{"formula": "Hf2WNbO8", "sg": "Cmmm", "xc": "DFT (LDA)", "heat of formation [eV atom⁻¹]": -3.2}
{"formula": "AlTaTe4", "sg": "P-6m2, no. 187", "xc": "MACE-MPA-0 (machine-learned potential)", "remark": "doubtful: it includes the strain energy of another functional's geometry", "heat of formation [eV atom⁻¹]": -0.2}
{"formula": "Ge2ZrTiO6", "sg": "Fm-3m, no. 225", "xc": "MACE-MPA-0 (machine-learned potential)", "heat of formation [eV atom⁻¹]": -2.1}
{"formula": "rutile HfO2", "sg": "P42/mnm", "measured": "HfO2 (phase not stated): formation enthalpy = -1113 kJ/mol (298 K)", "xc": "SevenNet-l3i5+D3(BJ) (machine-learned potential)", "heat of formation [eV atom⁻¹]": -3.6}
{"formula": "La3Se4Br", "sg": "C2/m, no. 12", "xc": "DFT-PBEsol", "heat of formation [eV atom⁻¹]": -1.9}
{"formula": "PbCuTe2", "sg": "P4/mmm, no. 123", "xc": "DFT-PBEsol", "heat of formation [eV atom⁻¹]": 0.1}
{"formula": "HgSi4", "sg": "Fmmm, no. 69", "xc": "PET-OMAD-S (machine-learned potential)", "heat of formation [eV atom⁻¹]": 0.3}
{"formula": "AlNbCo6", "sg": "P4/mmm, no. 123", "xc": "DFT (LDA)", "remark": "doubtful", "heat of formation [eV atom⁻¹]": -0.3}
{"formula": "Ru2Pt", "sg": "P-62m", "xc": "vdW-DF", "remark": "doubtful: it includes the strain energy of another functional's geometry", "heat of formation [eV atom⁻¹]": 0.1}
{"formula": "Li2ZnSnS4", "sg": "I-4, no. 82", "xc": "MACE-MPA-0 (machine-learned potential)", "heat of formation [eV atom⁻¹]": -0.9}
{"formula": "MgSc2PbO6", "sg": "P-6m2", "xc": "MACE-MPA-0 (machine-learned potential)", "heat of formation [eV atom⁻¹]": -2.5}
{"formula": "Cs2BaPbCl6", "sg": "P4/mmm, no. 123", "xc": "MACE-MPA-0+D3(BJ) (machine-learned potential)", "heat of formation [eV atom⁻¹]": -2.1}
{"formula": "InCu3O2", "sg": "Cmce", "xc": "DFT (LDA)", "heat of formation [eV atom⁻¹]": -0.5}
{"formula": "Au3TaSe3S", "sg": "R3m, no. 160", "xc": "DFT-PBE", "heat of formation [eV atom⁻¹]": -0.4}
{"formula": "TiSi3O8", "sg": "P-4", "xc": "DFT-PBE", "heat of formation [eV atom⁻¹]": -2.8}
{"formula": "scheelite-type cerous arsenate", "xc": "DFT-r2SCAN", "remark": "doubtful: it includes the strain energy of another functional's geometry", "heat of formation [eV atom⁻¹]": -2.6}
{"formula": "HfRhGe", "sg": "P-62m, no. 189", "xc": "DFT-r2SCAN", "heat of formation [eV atom⁻¹]": -0.9}
{"formula": "Sr2HfTiO6", "sg": "Amm2, no. 38", "xc": "DFT-PBE", "heat of formation [eV atom⁻¹]": -3.2}
{"formula": "Al3Te4", "sg": "Fd-3m, no. 227", "xc": "DFT-PBEsol", "heat of formation [eV atom⁻¹]": -0.3}
{"formula": "Co2PtCuAl2", "sg": "P-4m2, no. 115", "xc": "MACE-MPA-0 (machine-learned potential)", "heat of formation [eV atom⁻¹]": 0.0}
{"formula": "Mg5Se2Te3", "sg": "Cm", "xc": "SevenNet-0 (machine-learned potential)", "heat of formation [eV atom⁻¹]": -1.0}
{"formula": "Sc2BN3", "sg": "Immm, no. 71", "xc": "PET-OMat-S (machine-learned potential)", "heat of formation [eV atom⁻¹]": -0.7}
{"formula": "Cr3Ge", "sg": "Cmmm, no. 65", "xc": "DFT-r2SCAN", "remark": "doubtful: it includes the strain energy of another functional's geometry", "heat of formation [eV atom⁻¹]": 0.4}
{"formula": "PbZnTe2", "sg": "R3m, no. 160", "xc": "MACE-MPA-0 (machine-learned potential)", "heat of formation [eV atom⁻¹]": -0.3}
{"formula": "CaLaSn2O6", "sg": "R32, no. 155", "xc": "MACE-MPA-0 (machine-learned potential)", "heat of formation [eV atom⁻¹]": -2.4}
{"formula": "YSc2N3", "sg": "P-3m1, no. 164", "xc": "DFT-r2SCAN", "heat of formation [eV atom⁻¹]": -2.1}
{"formula": "MoReSe4", "sg": "P-6m2, no. 187", "xc": "DFT-PBE", "remark": "doubtful: it includes the strain energy of another functional's geometry", "heat of formation [eV atom⁻¹]": -0.3}
{"formula": "Y3Sc2AlN6", "sg": "Cm, no. 8", "xc": "DFT (LDA)", "remark": "doubtful: it includes the strain energy of another functional's geometry", "heat of formation [eV atom⁻¹]": -2.0}
{"formula": "lanthanum sesquioxide", "sg": "R-3c, no. 167", "measured": "La2O3 (hexagonal, P-3m1): formation enthalpy = -428.7 kcal/mol (298.15 K)", "xc": "DFT-PBE", "heat of formation [eV atom⁻¹]": -3.4}
{"formula": "InGaS2", "sg": "R3m, no. 160", "xc": "PBE+D3(BJ)", "heat of formation [eV atom⁻¹]": -0.6}
{"formula": "InAl3P2As2", "sg": "Fmm2, no. 42", "xc": "DFT-PBEsol", "heat of formation [eV atom⁻¹]": -0.4}
{"formula": "VMoCl4", "sg": "P2/m, no. 10", "xc": "r2SCAN+rVV10", "remark": "doubtful: it includes the strain energy of another functional's geometry", "heat of formation [eV atom⁻¹]": -1.1}